Computed values

Calculations on PtAg (P-6m2) with r²SCAN yield a c13 of 113.1 GPa, a c33 of 273.7 GPa, a c44 of 32.99 GPa, a polycrystalline Poisson's ratio ν (Hill average) of 0.352, a longitudinal acoustic velocity (polycrystalline average) of 4.077 km/s and a transverse acoustic velocity v_T in polycrystalline form of 1.948 km/s.
With PBEsol, we obtain for CsKRb2Te2 (P-3m1) a c13 of 5.52 GPa, a c33 of 17.04 GPa, a c44 of 8.13 GPa, a polycrystalline Poisson's ratio ν (Hill average) of 0.310, a longitudinal acoustic velocity (polycrystalline average) of 2.336 km/s and a transverse acoustic velocity v_T in polycrystalline form of 1.226 km/s.